First-principles data

[LDA] Pb2Si3C3Sn2 (No. 160), external pressure of 8 GPa: a-axis length = 3.153 angstrom, lattice constant c = 56.71 angstrom, D_calc = 7.876 g/cm^3, mean NN distance = 2.195 angstrom, min. C–1NN distance = 1.812 angstrom, distance from C to its farthest first-shell neighbor = 2.033 angstrom
[GGA-PBE] HfTaCSi (R3m): electronic density of states near the Fermi level (within about 0.2 eV) = 0.603 states/eV per atom, Fermi-surface average of vF = 4.274 10⁵ m/s
[GGA-PBEsol] Sc6CoTe2 (P-62m), -1.5% uniaxial strain along [0001], other dimensions held: mean NN distance = 2.798 angstrom, min. Co–1NN distance = 2.566 angstrom, distance from Co to its farthest first-shell neighbor = 2.566 angstrom
[PBE+U] Mn2CrVO6 (No. 11): net magnetization = 0.7 μB/atom
[r²SCAN] CrRu3Si4 (R3), on the lattice of CrCo3Si4: electronic density of states near the Fermi level (within about 0.2 eV) = 0.565 states/eV per atom
[LAK] Cs2HgInF6 (Fm-3m), at 3 GPa: density of states at the Fermi level = 0.261 states/eV per atom
[GGA-PBEsol] InGaSb2 (P3m1) (remark: doubtful): arithmetic mean of the Voigt and Reuss shear moduli = 23.83 GPa, aggregate Young's modulus Y (VRH) = 60.93 GPa, elastic constant C11 = 78.95 GPa, elastic constant C12 = 31.35 GPa, elastic constant C13 = 23.73 GPa, elastic constant C33 = 97.35 GPa
[SevenNet-l3i5 (machine-learned potential)] CdHgO2 (No. 123), +0.75% axial strain in the [100] direction: E_strain = 0.214 meV per atom, uniaxial stress (tension positive) = 0.636 GPa
[GGA-PBEsol] CaCd2P2 (P-3m1), at 3 GPa: minimum optical phonon frequency ω_min at the Γ point (imaginary modes negative) = 83.30 1/cm
[LDA] Hg2PBr (No. 160): electronic density of states near the Fermi level (within about 0.2 eV) = 0.132 states/eV per atom
[LDA] B2 RuAl (No. 221), (111)-plane biaxial strain: +1% (remark: without LO-TO splitting): maximum zone-center phonon frequency (no LO-TO splitting) = 334 1/cm
[B3LYP] SrCaF4 (No. 166), (0001)-plane biaxial strain: +1.5%: calculated Eg = 9.3 eV
[GGA-PBE] Ti2PtS3Se3, sheet: mean NN distance = 2.461 angstrom, thickness between the outermost atoms = 3.329 angstrom, a-axis length = 3.558 angstrom, unit-cell parameter b = 17.77 angstrom, avg. NN distance at the Ti site (6 neighbors) = 2.513 angstrom
[PBEsol+D3(BJ)] Mg3CTe (Pm-3m), +1.6% biaxial strain in the (001) plane: atomic volume = 18 Å³ per atom
[PW91] Al (Cmcm): density of states at the Fermi level = 0.403 states/eV per atom, Fermi-surface average of vF = 12.48 10⁵ m/s
[LDA] cubic AlF3 (remark: doubtful): hole effective mass mh* harmonically averaged over directions = 2.540 m_e